1. α-gallium mononitride, pair made of Ga-site Fe and Ga-site Al, charge 0, spin 5/2, about C1 symmetry, nucleus: Ga with 4 N at 1.94 to 1.96 Å, 3.17 Å from the atom with the most spin: DD-PBE0 on HSE06 geometries (remark: the isotropic part lacks core polarization) ⁶⁹Ga isotropic hyperfine coupling 6.79 MHz, anisotropic part (A∥ − a_iso)/2 of the ⁶⁹Ga hyperfine interaction 0.99 MHz
2. monoclinic gallia, pair made of Ga-site Zn and Ga-site Mg, charge 0, spin 1, on the Ga site with 4 O at a mean 1.84 Å and the Ga site with 6 O at a mean 2.00 Å, about C1 symmetry, nucleus: Ga with 4 O at 1.81 to 1.90 Å, 4.81 Å from the atom with the most spin: HSE06 (remark: the ground state is unsure; the isotropic part lacks core polarization) ⁶⁹Ga isotropic hyperfine coupling -33.7 MHz, anisotropic part (A∥ − a_iso)/2 of the ⁶⁹Ga hyperfine interaction -0.47 MHz